Calculated properties

TaNb$_{2}$AlB$_{8}$ [P6/mmm, no. 191]
functional: AM05
N(E) within ~0.4 eV of E$_{F}$: 0.237 states/eV per atom

Ir$_{4}$Cu$_{3}$ [R3, no. 146]
functional: hybrid DFT (HSE06)
mean atomic volume: 13.2 Å³ per atom

MgCd4Te5 [I-4m2], -3% biaxial strain in the (001) plane, other dimensions held
functional: DFT (PBEsol)
computed direct gap E$_{g}$,dir: 1.087 eV

Li$_{6}$SbO$_{5}$I [F$\bar{4}$3m, no. 216]
functional: r2SCAN+D3(BJ)-ATM
formation energy: -1.89 eV per atom

Ga3NP2 [C222]
functional: DFT-LDA
remark: doubtful: the gap is so narrow that the bands may be crossed or inverted
computed direct gap E$_{g}$,dir: 0.080 eV

Pt$_{7}$Au [Fm$\bar{3}$m, no. 225]
functional: DFT (r2SCAN)
remark: doubtful
N(E) within ~0.2 eV of E$_{F}$: 1.480 states/eV per atom

BaCo$_{2}$F$_{6}$ [P$\bar{3}$1m, no. 162]
functional: DFT (PBEsol)
magnetization M: 0.67 μ_B/atom

K$_{3}$H$_{2}$F [P$\bar{3}$m1, no. 164]
functional: vdW-DF-cx
C33: 33.30 GPa
C44: 15.10 GPa
ν (Hill average): 0.206
longitudinal sound speed in the polycrystalline material: 4.491 km s⁻¹
polycrystalline transverse sound velocity: 2.732 km s⁻¹
Debye characteristic temperature from elastic data: 324.2 K

CaY$_{3}$Pt$_{4}$Mg$_{2}$ [C2, no. 5]
functional: DFT (PBEsol)
formation energy: -0.96 eV per atom

Pt$_{2}$Au$_{3}$ [R$\bar{3}$m, no. 166], +1% biaxial strain in the (0001) plane
functional: DFT (r2SCAN)
N(E) within ~0.2 eV of E$_{F}$: 0.443 states/eV per atom
ΔE vs. the undeformed cell: 2.744 meV atom⁻¹
mean biaxial stress (tension positive): 2.369 GPa

SnPt$_{3}$O$_{8}$ [C2/m, no. 12]
functional: WC
formation energy: -0.86 eV per atom

ZrNbSb [I4/mmm, no. 139], -1% biaxial strain in the (100) plane
functional: DFT-LDA
N(E) within ~0.2 eV of E$_{F}$: 0.565 states/eV per atom

GdIr [P6$_{3}$/mmc, no. 194]
functional: DFT (PBEsol)
mean atomic volume: 22.4 Å³ per atom

ordered Cd$_{0.5}$Hg$_{0.25}$Zn$_{0.25}$Se [Cm, no. 8]
functional: WC
formation energy: -0.49 eV per atom

ordered GeS$_{0.2}$Se$_{0.6}$Te$_{0.2}$ [R3m, no. 160], +1% biaxial strain in the (0001) plane
functional: DFT (PBEsol)
remark: without LO-TO splitting
highest-frequency Γ mode without LO–TO splitting: 229 cm-1

InAl3N2P2 [P3m1]
functional: HISS
lowest optical phonon frequency at Γ (imaginary shown as negative): 82.81 cm-1

Al$_{5}$B$_{2}$P$_{2}$Sb$_{5}$ [R3m, no. 160]
functional: DFT (r2SCAN)
mean atomic volume: 23.9 Å³ per atom

SbNS$_{2}$F$_{6}$ [C2/m, no. 12], at 1 GPa
functional: r2SCAN+D3(BJ)
lowest optical phonon frequency at Γ (imaginary shown as negative): 65.74 cm-1

In$_{6}$Si$_{5}$ [R$\bar{3}$c, no. 167]
functional: DFT (PBEsol)
lowest optical phonon frequency at Γ (imaginary shown as negative): 41.07 cm-1

Y$_{3}$AsTe$_{2}$ [P$\bar{3}$m1, no. 164], +1.5% biaxial strain in the (0001) plane
functional: PET-OMat-S (machine-learned potential)
lowest optical phonon frequency at Γ (imaginary shown as negative): 77.86 cm-1

MgC$_{2}$ [P6/mmm, no. 191], on the lattice of MgB2
functional: BLYP
N(E) within ~0.2 eV of E$_{F}$: 0.453 states/eV per atom
average band velocity magnitude at E$_{F}$: 7.262 10⁵ m/s

Ag$_{2}$CdZrO$_{4}$ [I$\bar{4}$, no. 82]
functional: optB86b-vdW
remark: doubtful: it includes the strain energy of another functional's geometry
formation energy: -1.51 eV per atom

Ga$_{4}$Al$_{2}$N$_{5}$Sb [P3m1, no. 156]
functional: r2SCAN+rVV10
remark: doubtful: it includes the strain energy of another functional's geometry
formation energy: -0.66 eV per atom

W₃NbGeSi₇ [P4mm]
functional: rVV10
formation energy: -0.19 eV per atom